First-principles data

HSE06 hybrid DFT run on 4H-silicon carbide, N_C–Mg_Si pair, 4H polytype, charge +1, spin 1, on the hexagonal site of C and the quasi-cubic site of Si, about Cs symmetry, nucleus: Si with 4 C at 1.87 to 1.90 Å, 1.87 Å from the atom with the most spin, mean of 2 alike (remark: the isotropic part lacks core polarization) finished: eigenvalue of A(²⁹Si) closest to zero = 10.2 MHz, ²⁹Si hyperfine parameter A2 (principal values ordered by magnitude) = 12.3 MHz, ²⁹Si A-tensor eigenvalue of greatest magnitude = 12.5 MHz
HSE06 hybrid DFT run on c-silicon, Nᵢ–Bi_Si pair, charge +1, spin 1/2, about Cs symmetry, nucleus: Si with 4 Si at 2.34 to 2.36 Å, 3.73 Å from the atom with the most spin, mean of 2 alike (remark: sensitive to the k-mesh; the isotropic part lacks core polarization) finished: eigenvalue of A(²⁹Si) closest to zero = -18.2 MHz, ²⁹Si hyperfine parameter A2 (principal values ordered by magnitude) = -18.9 MHz, ²⁹Si A-tensor eigenvalue of greatest magnitude = -28.5 MHz